Computed values

When CaCu₂S₂ (calcium copper sulfide) (I4/mmm, tetragonal) is calculated with PET-OMat-S (machine-learned potential), the formation energy is -0.85 eV/atom.
When Sn₂PbSi (tin lead silicide) (R3m, rhombohedral) is calculated with PBE, the formation energy is 0.21 eV/atom.
We ran PBE on MgCuW2O8 (P2) and found that its formation energy is -1.99 eV/atom.
When intermetallic Li₂PtGa (F-43m, cubic) is calculated with PET-OMAD-S (machine-learned potential), the formation energy is -0.64 eV/atom.
We ran PET-MAD-S 1.6 (machine-learned potential) on InAlN2 (C2/m) and found that its formation energy is -0.50 eV/atom.
We ran PET-MAD-S 1.6 (machine-learned potential) on CaMgCuS₃ (calcium magnesium copper sulfide) (P-62m, hexagonal) and found that its formation energy is -1.24 eV/atom.
When rocksalt lithium chloride (Fm-3m, cubic) is calculated with LAK, the formation energy is -2.15 eV/atom. Measurements on it find a formation enthalpy of -96 kcal/mol, or -2.08 eV/atom (NaCl structure, 298 K).
When palladium antimonide (PdSb) (F-43m, cubic) is calculated with SCAN (remark: doubtful: it includes the strain energy of another functional's geometry), the formation energy is -0.13 eV/atom.
We ran rev-vdW-DF2 on Mo₃ReS₈ (molybdenum rhenium sulfide) (Imm2, orthorhombic) and found that its formation energy is -0.90 eV/atom.
When SnSi₃CGe₃ (Cm, monoclinic) is calculated with PBE (remark: doubtful: it includes the strain energy of another functional's geometry), the formation energy is 0.19 eV/atom.
When Co₂Pt₅NiSi₈ (cobalt platinum nickel silicide) (Cm, monoclinic) is calculated with PBEsol, the formation energy is -0.72 eV/atom.
We ran PBE on NbNiSi₄ (niobium nickel silicide) (F222, orthorhombic) and found that its formation energy is -0.12 eV/atom.